DFT results

According to DFT (PBEsol), HfSiO₄ (space group #12) has a mean distance from the Si site to its first shell of neighbours of 1.877 Å.